Ta2C (ditantalum carbide) (P-3m1), K impurity, chemical-potential range limited by precipitation of the pure elements or by vacancies forming spontaneously, without other compounds as competing phases | r2SCAN (remark: this method missed its lab check) | equilibrium activation energy for diffusion by the Ta vacancy mechanism, relative to its most stable site (Ta-rich limit) 7.48 eV | equilibrium Ea for Ta-vacancy-assisted diffusion from the ground-state site, C-rich 6.38 eV